DFT results

RPBE//r2SCAN+rVV10 predicts that a neutral In atom on Si's site in Si(001)-(2×1):Br (in-plane supercell area 2.36 nm²) (remark: r2SCAN+rVV10 missed its lab check) has a segregation energy to the 6th atomic layer from the 9th (negative = energetically favored) of -0.03 eV and a segregation energy, layer 9 → top layer, referenced to ½ Br$_2$ for the Br released from that site, negative if favourable of 0.14 eV.